DFT results

| formula | space group | case | method | remark | result |
|---|---|---|---|---|---|
| orthorhombic perovskite O3PbZr | #55 | lead-site tungsten (W_Pb), Wyckoff position 4h, coordinated by 8 O at 2.73 Å on average | DFT (r2SCAN) | this charge state isn't settled | shortest W–O bond length, q = +4 1.85 Å; off-center displacement of W (charge state +4) 0.52 Å; shortest W–O bond length, q = +2 2.01 Å; off-center displacement of W (charge state +2) 0.79 Å; shortest W–O bond length, q = -1 2.04 Å; off-center displacement of W (charge state -1) 1.35 Å |
| cubic O3Sc2 | #206 | tungsten interstitial (W_i) | hybrid DFT (HSE06) | - | shortest W–O bond length, q = 0 2.18 Å |
| normal spinel Al2MgO4 | - | tungsten interstitial (W_i) | DD-RSH-CAM | the guest may have taken a host atom's site | shortest W–O bond length, q = +6 1.81 Å; shortest W–O bond length, q = +5 1.82 Å |
| HfZrO4 | P-1 | W on Hf's site, an ordered alloy | DFT (r2SCAN) | - | shortest W–O bond length, q = -4 2.09 Å; off-center displacement of W (charge state -4) 0.66 Å |
| cubic La2O3 | - | lanthanum-site tungsten (W_La), substitutional on Wyckoff letter d (multiplicity 24), surrounded by 6 oxygen atoms averaging 2.45 Å away | DFT (r2SCAN) | this charge state isn't settled | shortest W–O bond length, q = -2 1.96 Å; off-center displacement of W (charge state -2) 0.91 Å |